Calculated properties

rev-vdW-DF2 run on bilayer of PtSSe (Se-Pt-S from the bottom) on PtSSe (S-Pt-Se from the bottom) in AbC BcA stacking, site order: bottom to top, uppercase = anion (remark: not checked against measurements) finished: interlayer shear mode of rigid layers = 13.1 cm-1, interlayer breathing mode of rigid layers = 27.2 cm-1